Computed values

HSE06 hybrid DFT run on a Si dangling bond (backed by three Si) near the interface of HfO2 on Si(001), 0.7 Å into the Si from interface 2, the lower (001) face of Si against HfO2, total charge 0, reaction: Si• + H2O → Si-OH + H (remark: one path at one site in one model; the released atom ends up bonded, not free; an end point may not be fully relaxed; more than one step, with one saddle converged; the path dips below its end; not checked against measurements) finished: reverse activation energy = 0.65 eV
r2SCAN meta-GGA run on an O vacancy near the interface of amorphous Al2O3 on bixbyite In2O3(001), 0.1 Å into the amorphous Al2O3 from interface 1, total charge +2, reaction: H in the O vacancy + H on a nearby anion → the vacancy + H2 (remark: one path at one site in one model; an end point may not be fully relaxed; may include a change elsewhere in the stack; more than one step, with one saddle converged; the path dips below its end; not checked against measurements) finished: reverse activation energy = 0.27 eV
rev-vdW-DF2//r2SCAN+rVV10 run on Re(0001) with 5.7 Cl per nm² on its terrace, etch step *ReCl4 + *Cl → ReCl5(g) (the Re is an adatom, and takes Cl from the terrace), 1.05 nm² cell (remark: not checked against measurements; a structure isn't fully relaxed; the saddle may be that of another motion) finished: energy barrier of the back reaction from the adsorbed products = 0.19 eV
r2SCAN+rVV10 run on Si(100)-(2×1) slab fully Cl-capped at the dimers, one Cl per dimer atom, etch step Cl2(g) → Cl (near the surface, with no covalent bond to it) + Cl (on a further Si), with none of the surface's bonds parted (the first reaction of Cl2 near the Si-Ge back bond of (*Ge)SiCl3; once the site has reacted with 2 Cl2; Ge in place of three of the site's Si neighbours), 1.18 nm² supercell (remark: this method missed its lab check on barriers; a higher saddle may lie on the way; another bond may react more easily; includes the strain of a crowded layer; the product is barely a minimum) finished: reverse activation energy = 0.02 eV
r2SCAN+rVV10 run on a Si dangling bond (backed by three O) near the interface of SiO2 on Si0.75Ge0.25(110) strained to Si, 4.3 Å into the amorphous SiO2 from interface 2, total charge 0, reaction: Si• + NH3 → Si-NH2 + H (remark: one path at one site in one model; the bonds that change differ from those named; an end point may not be fully relaxed; the products have a lower arrangement; not checked against measurements) finished: reverse activation energy = 0.26 eV
HSE06 hybrid DFT run on V_O near the a-HfO₂/a-In₃GaZn₂O₈ interface, 1.4 Å into the amorphous HfO2 from interface 2, total charge +2, reaction: H in the O vacancy + H on a nearby anion → the vacancy + H2 (remark: one path at one site in one model; the H2 is bound to the site; an end point may not be fully relaxed; may include a change elsewhere in the stack; not checked against measurements) finished: reverse activation energy = 0.33 eV
r2SCAN meta-GGA run on oxygen vacancy near the a-SiO₂/a-InGaZnO₄ interface (model 2), 5.4 Å into the amorphous SiO2 from interface 1, total charge 0, reaction: Si-Si + H2S → Si-SH + H-Si (remark: one path at one site in one model; an end point may not be fully relaxed; more than one step, with one saddle converged; not checked against measurements) finished: reverse activation energy = 1.68 eV
HSE06-D3(BJ)//r2SCAN+rVV10 run on otherwise H-terminated Si(001)-(2×1) with rebonded SB steps, reaction Ge2H6(g) → GeH3* + GeH3* (dissociative adsorption; GeH3 goes to the Ge atom and GeH3 to the Si atom) at two neighbouring rebonded atoms at a step's foot (bare Si and bare Ge), 4.73 nm² supercell (remark: r2SCAN+rVV10 missed its lab check on barriers; other bonds change too; the product isn't quite the equation's) finished: reverse activation energy = 1.19 eV
HISS run on As_2O≡Ga• centre near the interface of Al₂O₃ on Ga-terminated GaAs(001), 0.5 Å into the GaAs from interface 2, the lower cation-terminated (001) face of GaAs against Al2O3, total charge 0, reaction: Ga• + NH3 → Ga-NH2 + H (remark: one path at one site in one model; the released atom ends up bonded, not free; not checked against measurements) finished: reverse activation energy = 0.56 eV
HSE06 hybrid DFT run on threefold-coordinated Si with two O and one Si neighbours and an unpaired dangling bond, near the SiO₂/Si(110) interface, 1.4 Å into the amorphous SiO2 from interface 1, total charge 0, reaction: Si• + H2O → Si-OH + H (remark: one path at one site in one model; the released atom ends up bonded, not free; an end point may not be fully relaxed; more than one step, with one saddle converged; not checked against measurements) finished: reverse activation energy = 1.06 eV
r2SCAN+rVV10 run on H-terminated AlN(0001)-(2×2) with N adatoms, reaction SiH4(g) + H* → SiH3* + H2(g) (exchange with a surface group; the molecule's H atom bonds to the surface group's H atom, and the rest of the molecule stays on the surface) at a surface N adatom, 1.00 nm² supercell (remark: not checked against measurements; the product isn't quite the equation's) finished: reverse barrier height with respect to the products in their adsorbed state = 0.14 eV
HSE06 hybrid DFT run on As DB [one Al, one Ga, one In back-bonded] near the Al₂O₃/As-terminated In₀.₅Ga₀.₅As(001) interface, 1.0 Å into the In0.5Ga0.5As from interface 2, the lower As-terminated (001) face of In0.5Ga0.5As against Al2O3, total charge 0, reaction: As-H + H2O → As-OH + H2 (remark: one path at one site in one model; an end point may not be fully relaxed; more than one step, with one saddle converged; not checked against measurements) finished: reverse activation energy = 0.03 eV
RPBE run on a Si dangling bond (backed by two Ge and one Si) near the interface of HfO2/SiO2 on Si0.75Ge0.25(001) strained to Si, 0.6 Å into the Si0.75Ge0.25 from interface 4, the lower (001) face of Si0.75Ge0.25 against SiO2, total charge 0, reaction: Si• + H2 → Si-H + H (remark: one path at one site in one model; the released atom ends up bonded, not free; an end point may not be fully relaxed; the path dips below its end; the same calculation in HSE06 missed its lab check) finished: reverse activation energy = 0.51 eV, energy of reaction (final minus initial state) = 0.57 eV
rev-vdW-DF2//r2SCAN+rVV10 run on GaN(0001), with three Cl for every four top Ga atoms, etch step *GaCl2 + *N + HF(g) + HF(g) → *GaCl2-F + *N-H + HF(g) (HF splitting its H-F bond over GaCl2 and N, with a second HF as the proton's relay), 1.05 nm² cell (remark: not checked against measurements; a higher saddle may lie on the way; other bonds change too; the polar slab has an unscreened field; the product isn't quite the equation's; the saddle covers only a later part of the step; the saddle covers only part of the step) finished: activation energy of the reverse reaction, measured from an intermediate = 0.72 eV
HSE06 hybrid DFT run on near-interface N dangling bond back-bonded to two Ga and one Al for Si₃N₄ on polar Al₀.₂₅Ga₀.₇₅N faces, 1.0 Å into the Al0.25Ga0.75N from interface 2, the N face, (000-1), of Al0.25Ga0.75N against Si3N4, total charge 0, reaction: N• + H2 → N-H + H (remark: one path at one site in one model; the dangling bond's spin starts on another atom; the bonds that change differ from those named; the released atom ends up bonded, not free; an end point may not be fully relaxed; more than one step, with one saddle converged; the path dips below its end; not checked against measurements) finished: reverse activation energy = 0.61 eV
HISS run on an O vacancy near the interface of amorphous ZrO2 on amorphous SiO2, 2.7 Å into the amorphous ZrO2 from interface 1, total charge +1, reaction: H in the O vacancy → the vacancy + H on a nearby anion (remark: one path at one site in one model; the products have a lower arrangement; not checked against measurements) finished: reverse activation energy = 0.37 eV, energy of reaction (final minus initial state) = 2.67 eV